{"compound": "tetragonal perovskite BaTiO3", "system": "molybdenum at an interstitial site (Mo_i)", "method": "HSE06", "remark": "the perfect host is probably unstable at 0 K", "distance between Mo and its nearest neighbor O in the 0 charge state [Å]": 2.07}
{"compound": "TiN", "space_group": "Fm-3m, No. 225", "method": "PBEsol on rescaled r2SCAN geometries", "remark": "not checked against measurements", "area-normalised bulk conductance in the ballistic limit ([111] direction, 300 K) [×10¹⁵ S/m²]": 1.33}
{"compound": "gas-phase reaction Sn(OtBu)4 + NH3 → Sn(NH2)(OtBu)3 + tBuOH", "method": "PBE0-D3(BJ)", "imaginary frequency of the transition state (absolute value) [1/cm]": 1092, "length of the N-H bond being cleaved at the first-order saddle point [Å]": 1.264, "length of the Sn-O bond being cleaved at the first-order saddle point [Å]": 2.208, "transition-state O-H bond length (bond being formed) [Å]": 1.225, "transition-state Sn-N bond length (bond being formed) [Å]": 2.152}
{"compound": "an intermediate of the gas-phase ligand exchange Al(CH3)2Cl + AlH3 → AlH(CH3)Cl + AlH2(CH3)", "system": "singlet, with both the old and the new bonds", "method": "ωB97X-D3(BJ)", "Al–C distance (bond formed in the reaction) [Å]": 2.13, "Al–C Mayer BO (bond made in the reaction)": 0.59}
{"compound": "clean monoclinic ZrO2(-111) surface", "system": "Cl atom (in AlCl2; bonded to Al, and to Zr of the surface) of reacted AlCl3 (split into AlCl2 (on O and Zr) and Cl (on Zr)), adsorbed at a surface density of 0.75 × 10¹⁴ per cm²", "method": "PBEsol ΔSCF on r2SCAN+rVV10 geometries", "remark": "its lab check passed, but had no case like this; other products may be lower", "Cl 2p3/2 XPS peak position on a binding-energy scale zeroed at the adsorbate-free surface's vacuum level and calibrated with one measured line [eV]": 204.31}
{"compound": "TiSi2", "space_group": "Fddd", "system": "Ag migration by the vacancy mechanism, on Ti's site, paired with a vacancy of Ti, axes a < b < c", "method": "r2SCAN", "remark": "this method missed its lab check; an upper bound", "activation energy of diffusion at a fixed vacancy concentration [eV]": 3.78}
{"compound": "gas-phase dissociation ZrF4(thf)⁻ → ZrF4⁻ + THF", "system": "thf: tetrahydrofuran", "method": "ωB97M-V//ωB97X-D3(BJ)", "remark": "not checked against measurements; the ion is at best metastable; a dipole-bound anion wouldn't show in this basis", "dissociation energy at 0 K [eV]": 0.31}
{"compound": "CCH2CH2CHCCH2CHC + O → CCH2CH2CCCH2CHC + OH reaction with all species adsorbed on Ir(211)", "method": "harmonic transition-state theory on optB88-vdW//rev-vdW-DF2", "remark": "the same calculation in rev-vdW-DF2 missed its lab check on barriers", "log10 of the site-normalized forward rate constant in s⁻¹ at unit coverages, 200 °C": -0.5, "log10 of the site-normalized forward rate constant in s⁻¹ at unit coverages, 300 °C": 1.8, "log10 of the site-normalized forward rate constant in s⁻¹ at unit coverages, 400 °C": 3.5, "log10 of the backward rate constant in site⁻¹ s⁻¹ at 300 °C and unit coverages": -1.5}
{"compound": "In-Ga-Zn oxide (amorphous, 2:1:2 metal atomic ratio)", "system": "O atom (bonded to 1 In and 3 Zn; 3.73 Å from the defect) at interstitial H (charge +1; as a hydroxyl; nearest metals Ga at 2.3 Å, Zn at 2.5 Å, In at 2.5 Å, Ga at 2.6 Å and Zn at 2.9 Å)", "method": "r2SCAN", "remark": "such values missed their lab check; a learned potential made the glass", "nuclear quadrupole coupling constant C_Q of ¹⁷O [MHz]": 1.52, "asymmetry parameter of the nuclear quadrupole interaction": 0.73}
{"compound": "Cu", "space_group": "Fm-3m", "system": "r2SCAN structure", "method": "LAK + Boltzmann transport with a constant mean free path", "remark": "the same calculation in r2SCAN missed its lab check", "apparent carrier concentration from the magnitude of the mean Hall coefficient at 295 K [×10²² cm⁻³]": 17.8, "295 K Hall mobility per nm of MFP [cm² V⁻¹ s⁻¹]": 0.532}
{"compound": "In-Ga-Zn oxide (amorphous, 5:1:3 metal atomic ratio)", "system": "O atom (bonded to 3 In; 3.93 Å from the defect) at interstitial H (charge +1; as a hydroxyl; nearest metals Zn at 2.3 Å, In at 2.6 Å, In at 2.7 Å, In at 2.8 Å and In at 2.9 Å)", "method": "HSE06 on r2SCAN geometries", "remark": "such values missed their lab check; a learned potential made the glass", "nuclear quadrupole coupling constant C_Q of ¹⁷O [MHz]": 5.47}
{"compound": "tetragonal (P42/nmc) Hf0.5Zr0.5O2 with Sr on 3.12% of the cation sites and compensating vacancies on 1.56% of the O sites", "system": "clamped to the polar phase's (001) plane at -2% biaxial strain, in its own lowest orientation, one quasi-random Zr16Hf15SrO63 cell", "method": "r2SCAN+rVV10", "effective number of nearest neighbors of Sr": 6.9, "mean interatomic distance from Sr to its bonded neighbors [Å]": 2.447, "effective number of nearest neighbors of Hf": 6.5, "mean interatomic distance from Hf to its bonded neighbors [Å]": 2.125, "effective number of nearest neighbors of Zr": 6.5, "mean interatomic distance from Zr to its bonded neighbors [Å]": 2.139}
{"compound": "Si0.5Ge0.5 (001) surface, 2×1 reconstruction, no adsorbates", "system": "reaction GeH4(g) → GeH3* + H* (dissociative adsorption) at the two atoms of one dimer (bare Si and bare Si), cell cross-section 2.46 nm² parallel to the surface", "method": "RPBE//r2SCAN+rVV10", "remark": "r2SCAN+rVV10 missed its lab check on barriers; one random arrangement of the alloy", "activation barrier relative to the adsorbed state [eV]": 0.39, "TS energy vs. separated reactants [eV]": 0.41, "activation energy of the reverse reaction [eV]": 2.12}
{"compound": "unsaturated bond on a Si atom bonded to three O atoms, close to the interface of SiO2 on Si0.75Ge0.25(001) strained to match Si", "system": "3.6 Å into the amorphous SiO2 from interface 2, total charge 0, reaction: Si-H + HF → Si-F + H2", "method": "HSE06 + transition-state theory with a kT/h prefactor", "remark": "one path at one site in one model; not checked against measurements", "order of magnitude, log10(k/s⁻¹), of the forward rate with zero-point vibrational energy correction at 125 °C": -7.3, "order of magnitude, log10(k/s⁻¹), of the forward rate with zero-point vibrational energy correction at 400 °C": 1.2}
{"compound": "gas-phase dissociative electron attachment e⁻ + ZnMe(NiPr2) → Zn(NiPr2) + CH3⁻", "method": "r2SCAN-D4//ωB97X-D3(BJ)", "remark": "not checked against measurements", "thermochemical threshold at 0 K [eV]": 3.18}
{"compound": "In-Ga-Zn oxide (amorphous, 4:2:3 metal atomic ratio)", "system": "In atom (bonded to 5 O at 2.06 to 2.19 Å), defect-free, melt-quenched sample 6", "method": "r2SCAN with semicore states", "remark": "such values missed their lab check, which had only other elements; a learned potential made the glass", "C_Q(¹¹⁵In) [MHz]": 191}
{"compound": "silicon (100) surface in the 2×1 reconstruction with one fluorine atom at each end of every dimer", "system": "etch step (*Si)2(*SiF)SiF + HF(g) → (*Si)(*SiF)SiF2 + *SiH (HF breaking the Si-Si back bond; doped with P; P in place of a subsurface Si, two bonds from the site), computational cell spanning 1.18 nm² in the surface plane", "method": "rev-vdW-DF2//r2SCAN+rVV10", "remark": "r2SCAN+rVV10 missed its lab check on barriers; a state is metallic, and so sensitive to the k-mesh; for very heavy doping, and the dopant's effect is uncertain by about 0.1 eV", "activation barrier relative to the adsorbed reactants [eV]": 1.57, "ETS (relative to separated reactants) [eV]": 1.18, "reverse barrier height [eV]": 1.69}
{"compound": "clean Ru(0001) surface", "system": "C atom (bonded to H and 2 N, and to Ru of the surface; one of 2 alike) of intact adsorbed 1,2,4-triazole, adsorbed at a surface density of 0.99 × 10¹⁴ per cm²", "method": "r2SCAN on r2SCAN+rVV10 geometries", "net Bader charge of the carbon atom in the ground state [e]": 0.88, "C Bader charge (core-hole state, incl. hole charge) [e]": -0.38, "adsorbate Bader electron gain in the core-hole state (overstates charge transfer)": 0.87, "initial-state ΔBE(C 1s) range across like atoms (max − min) [eV]": 0.18}
{"compound": "AlH2F adsorbed on the Rh(111) surface", "method": "detailed balance with unit sticking on RPBE//rev-vdW-DF2", "remark": "the same calculation in rev-vdW-DF2 missed its lab check on binding energies; a bond is so stretched that an adsorbate may be little more than its pieces", "log10 of the thermal desorption rate constant k_des in s⁻¹ at 200 °C": -14.4, "log10 of the thermal desorption rate constant k_des in s⁻¹ at 300 °C": -9.1, "log10 of the thermal desorption rate constant k_des in s⁻¹ at 400 °C": -5.4}
{"compound": "one iron atom on an unsupported, defect-free monolayer of 1T-PtS2", "method": "rev-vdW-DF2 on r2SCAN+rVV10 geometries", "remark": "not checked against measurements; a trap on the path costs more to leave; assumes that the spin changes freely", "permeation barrier across the sheet, referenced to the landing site [eV]": 0.90}
{"compound": "gas-phase reaction Ti(N(CH3)2)3Cp → Ti(N(CH3)2)3 + Cp", "method": "a collision-limit estimate on ωB97M(2)//PBE0-D3(BJ) with Lindemann falloff", "remark": "not checked against measurements", "lg(k_upper / s⁻¹) at 300 °C, 100 Pa of N2": -12.3}
{"compound": "indium gallium oxide (amorphous, 3 In per 1 Ga)", "system": "Ga atom (bonded to 4 O at 1.81 to 1.89 Å) (the lower in coupling of 2 such), defect-free, melt-quenched sample 1", "method": "HSE06 on r2SCAN geometries", "remark": "such values missed their lab check; a learned potential made the glass", "nuclear quadrupole coupling constant C_Q of ⁷¹Ga [MHz]": -20.8}
{"compound": "B in place of one Mo atom 4.0 Å below the stepped Mo(321) surface", "method": "r2SCAN+rVV10 on rescaled rev-vdW-DF2 geometries", "remark": "the same calculation in rev-vdW-DF2 missed its lab check on pure metals", "substitutional incorporation energy (B source: gaseous BH3 minus 3/2 H2, Mo sink: crystalline Mo) [eV]": 1.14}
{"compound": "2-atom Mo cluster on bare bixbyite In2O3(111)", "system": "best structure found, including reacted configurations", "method": "HSE06+D3(BJ)//r2SCAN+rVV10", "remark": "the same calculation in r2SCAN+rVV10 missed its lab check; it reacts with the surface, and a lower structure may well be missing", "energy per atom to break the cluster up completely into isolated adatoms on the surface [eV]": 0.74, "average energy per atom needed to remove all atoms of the cluster from the surface to vacuum as free atoms [eV]": 4.52}